ordered Ge$_{1.5}$Si$_{15.5}$Ga in #8, close pair by r2SCAN meta-GGA (remark: doubtful) => pair binding energy (negative = bound) 0.067 eV
CdAt$_{2}$ in #166, atomically thin sheet, 1 layer by TASK => ionisation energy 6.14 eV